Y4HfRu (P4/mmm), on the lattice of Sc4HfRu by r²SCAN => average DOS within approximately ±0.2 eV of the Fermi level 0.944 states/eV per atom, intraband plasma frequency ωp (isotropic average) 4.038 eV, basal-plane Drude plasma energy ħω_p 4.356 eV, intraband plasma frequency ωp (E ∥ c) 3.314 eV, ρ × λ (directional average) 12.19 10⁻¹⁶ Ω m², (ρλ)_ab 10.25 10⁻¹⁶ Ω m²
TiIr3 (P63/mmc) by PBEsol => lowest q = 0 optical phonon frequency ν_opt (minus sign if imaginary) 99.84 1/cm, ρph(300 K) in the ab plane 37.15 μΩ cm, 300 K lattice-scattering resistivity along c 34.23 μΩ cm, e-ph coupling constant 0.863, electronic MFP λe (T = 300 K) 4.159 nm
orthorhombic CaLaZn4 (Imm2) by PBEsol => average volume per atom 20.8 A^3/atom
cubic TaNi2Al (Fm-3m), with the lattice vectors of TaNi2Ga by PBEsol => magnetic moment per atom 0.00 μB/atom
tetragonal Zr2Cd3 (P4/nmm) by r²SCAN => ΔEf -0.14 eV/atom
rhombohedral Mg2Hg2ZnTe5 (R3m) by BLYP+D3 => reciprocal of the direction-averaged inverse hole effective mass 0.163 m_0
L10 iron platinum (P4/mmm) by PBEsol => crystallographic density Dx 15.54 g/cm^3, avg. NN distance rNN 2.658 Å, cell length a 2.684 Å, c 3.722 Å, mean distance d_avg of the 12 nearest atoms from the Fe site 2.667 Å [experiment: a = 2.719, c = 3.722 Å (CuAu type (L1_0), primitive tetragonal cell, c/a = 1.369); FePt (tetraferroplatinum, P4/mmm): density = 15.07 g/cm³]
tetragonal MgCuAl (I4mm) by MS-B86bl => average DOS within approximately ±0.2 eV of the Fermi level 0.309 states/eV per atom, mean Fermi velocity ⟨vF⟩ 9.894 10⁵ m/s